At the GGA-PBEsol level, Ba2AgP in R-3m shows a formation energy of -0.61 eV atom⁻¹.